When aqueous [TiO(C2H4NO2)(OH)3(H2O)]²⁻ (distorted octahedral, singlet, ligand bound by 1 amine N; ligand, in any protonation state: glycinate) is calculated with ωB97M-V/SMD//B3LYP-D4 with no outer waters, the Wiberg bond order of the Ti–N(amine) bond is 0.29, the Wiberg bond index (WBI) of the Ti–oxo bond is 1.73, the minimum titanium–hydroxide Wiberg bond index is 0.63, the largest Ti–hydroxide Wiberg bond order is 0.66 and the Ti–O(water) Wiberg bond order is 0.10.